Ba2GdCu5S6 (C2/m); r2SCAN; abs(CQ) for Gd 85.9 MHz; highest zero-field quadrupole resonance frequency of the Gd nuclei 44.4 MHz
Sr2Pt4InBi3 (P-4m2, no. 115); r2SCAN+rVV10; interband ε2 at 0.5 eV 58; interband ε2 at 0.75 eV 35; interband ε2 at 1 eV 29; interband ε2 at 1.25 eV 19; interband ε2 at 1.5 eV 19; interband ε2 at 2 eV 15
CeNiAl (P-62m, no. 189); r2SCAN; bare Drude plasma energy 2.05 eV; lowest unscreened intraband plasma energy over electric-field directions 1.50 eV; lowest plasmon energy 14.35 eV; solar energy absorption of an opaque layer 42 %; visible light transmittance of a 10 nm film 21 %; width of the energy range where the principal components of Re ε differ in sign 0.00 eV
Sc5Zn2Bi (I4/mcm, no. 140); r2SCAN; formation enthalpy -0.45 eV atom⁻¹
Pb2ScNbO6 (P21/c); r2SCAN; volume 13.3 Å³ per atom
La2Co2P2N (C2/m, no. 12); r2SCAN + SOC; magneto-crystalline anisotropy energy density K_MCA 0.41 MJ/m³; E_MAE 0.15 meV per magnetic atom; magnetocrystalline anisotropy field μ₀H_A 3.9 T; hardness parameter κ 2.70; BH_max limit 14 kJ/m³; spin magnetisation 0.27 T
Tl2TcBr4Cl2 (C2/m); r2SCAN+rVV10; ⟨q_Bader⟩(Tl) 0.76 e; ⟨q_Bader⟩(Tc) 1.52 e; ⟨q_Bader⟩(Br) -0.48 e; ⟨q_Bader⟩(Cl) -0.56 e
MgCr3(SO4)6 (R3, no. 146); HSE06; calculated Eg^dir 1.44 eV
Ta3WTe2S6 (Imm2); r2SCAN+rVV10; minimum tantalum–sulfur bond distance d_min 2.41 Å; minimum tungsten–sulfur bond distance d_min 2.43 Å; minimum tantalum–tellurium bond distance d_min 2.78 Å
K2Al2Sb2O7 (P-3m1, no. 164); r2SCAN; rigidity modulus 26.8 GPa; Young's modulus 68.5 GPa; Poisson's ratio ν 0.28; density 3.64 g/cm^3; bulk modulus of elasticity 44.5 GPa; elastic anisotropy (universal index) 2.9
CsGe2Cl5 (I4/mcm); r2SCAN+rVV10; centre of gravity of the occupied Cl 3p states with respect to the top of the valence band -2.02 eV
RbKF6 (C2/m, no. 12); r2SCAN; ⟨q_Bader⟩(Rb) 0.94 e; ⟨q_Bader⟩(K) 0.92 e; ⟨q_Bader⟩(F) -0.31 e
SrZn3Al4 (P4/mmm, no. 123); r2SCAN; ρλ along the worst axis 37.9 ×10⁻¹⁶ Ω m²
TaFeZn (R-3m, no. 166); r2SCAN; largest local spin moment inside an integration sphere 2.28 μ_B; E(best non-AM order) − E(best AM order) -252 meV per magnetic atom
CaP2O6 (calcium metaphosphate) (P21/c, no. 14); r2SCAN; rigidity modulus 33.9 GPa; Young's modulus 84.7 GPa; Poisson's ratio ν 0.25; density 2.86 g/cm^3; bulk modulus of elasticity 56.5 GPa; elastic anisotropy (universal index) 0.10; vs experiment: density 2.872 g/cm³ (monoclinic, crystalline polyphosphate fibre); CaP2O6 (amorphous): Young's modulus 55.3 GPa (293 K)
Mn2Au8Zn (C2/m); r2SCAN; largest local spin moment inside an integration sphere 4.25 μ_B